[PBEsol] tetragonal CaCuRuSi2 [I-4m2, #119]: lowest optical-branch frequency at the BZ center (negative for an imaginary mode) = 160.5 cm⁻¹
[PBEsol] trigonal F6Na2Ti [P-31m, #162]: lowest optical-branch frequency at the BZ center (negative for an imaginary mode) = 50.46 cm⁻¹, orientationally averaged electronic relative permittivity ε_r,∞ = 2.243, orientationally averaged refractive index in the long-wavelength limit = 1.498, linear birefringence (e-ray index minus o-ray index) = 0.014 [observed: F6Na2Ti (hexagonal, P321): refractive index 1.419 (at 589 nm, in the basal plane)]
[EAM (force field)] orthorhombic AlMo3 [Immm, #71]: lowest optical-branch frequency at the BZ center (negative for an imaginary mode) = 137.1 cm⁻¹
[SevenNet-0 (machine-learned potential)] trigonal AgCoNi [P3m1, #156]: lowest optical-branch frequency at the BZ center (negative for an imaginary mode) = 65.89 cm⁻¹
[MACE-MPA-0+D3(BJ) (machine-learned potential)] rhombohedral BiCuSSi [R3m, #160]: lowest optical-branch frequency at the BZ center (negative for an imaginary mode) = 44.79 cm⁻¹
[LDA] LiAu2 [Fd-3m], on the lattice of LiPt2: lowest optical-branch frequency at the BZ center (negative for an imaginary mode) = -44.51 cm⁻¹
[MACE-MPA-0 (machine-learned potential)] Fe4NiAl5 [P4/mmm]: lowest optical-branch frequency at the BZ center (negative for an imaginary mode) = 104.3 cm⁻¹
[r2SCAN+D3(BJ)] orthorhombic C6H3I3 [P2_12_12_1, #19], external pressure of 6 GPa: lowest optical-branch frequency at the BZ center (negative for an imaginary mode) = 37.34 cm⁻¹
[PBEsol] monoclinic Co2Ni2PdPt5 [P2/m, #10]: lowest optical-branch frequency at the BZ center (negative for an imaginary mode) = 52.67 cm⁻¹
[PET-OMAD-S (machine-learned potential)] orthorhombic Pb3Pd2Zr [Fmm2, #42]: lowest optical-branch frequency at the BZ center (negative for an imaginary mode) = 32.88 cm⁻¹
[EAM (force field)] tetragonal Co6MoTa [I4mm, #107]: lowest optical-branch frequency at the BZ center (negative for an imaginary mode) = 116.7 cm⁻¹
[PET-OMat-S (machine-learned potential)] monoclinic Co2NiPt4Ru [P2/m, #10]: lowest optical-branch frequency at the BZ center (negative for an imaginary mode) = 57.69 cm⁻¹
[r2SCAN] monoclinic HfN3W2 [P2_1/m, #11]: lowest optical-branch frequency at the BZ center (negative for an imaginary mode) = 106.9 cm⁻¹
[PET-MAD-S 1.6+D3(BJ) (machine-learned potential)] trigonal BrPPo [P3m1, #156]: lowest optical-branch frequency at the BZ center (negative for an imaginary mode) = 83.16 cm⁻¹
[SevenNet-0 (machine-learned potential)] trigonal Al9Cu4Ir2 [P-3m1, #164]: lowest optical-branch frequency at the BZ center (negative for an imaginary mode) = 31.09 cm⁻¹
[PET-OMat-S (machine-learned potential)] AlPS2Se2 [P1]: lowest optical-branch frequency at the BZ center (negative for an imaginary mode) = 59.68 cm⁻¹
[PBEsol] L21 AlFe2V, (001) in-plane biaxial strain of +1%, no out-of-plane cell relaxation: lowest optical-branch frequency at the BZ center (negative for an imaginary mode) = 223.1 cm⁻¹
[MACE-MPA-0 (machine-learned potential)] cubic Ga2Lu6N [Fm-3m, #225]: lowest optical-branch frequency at the BZ center (negative for an imaginary mode) = -25.85 cm⁻¹
[MACE-MPA-0 (machine-learned potential)] monoclinic IrNiPt2Si4 [Pm, #6]: lowest optical-branch frequency at the BZ center (negative for an imaginary mode) = 64.85 cm⁻¹
[HSE06] monoclinic Al2Ti2W [C2/m, #12]: lowest optical-branch frequency at the BZ center (negative for an imaginary mode) = 148.4 cm⁻¹
[PBEsol] monoclinic AgAuNi2Sn4 [P2/m, #10]: lowest optical-branch frequency at the BZ center (negative for an imaginary mode) = 55.13 cm⁻¹
[PET-OMat-S (machine-learned potential)] Lu4Sb3Se [Pmm2]: lowest optical-branch frequency at the BZ center (negative for an imaginary mode) = 49.35 cm⁻¹
[PET-MAD-S 1.6 (machine-learned potential)] Ag2GaSbSe4 [Cmme]: lowest optical-branch frequency at the BZ center (negative for an imaginary mode) = -104.9 cm⁻¹
[MACE-MPA-0 (machine-learned potential)] monoclinic Cs3Sb3Sn [Cm, #8]: lowest optical-branch frequency at the BZ center (negative for an imaginary mode) = 31.79 cm⁻¹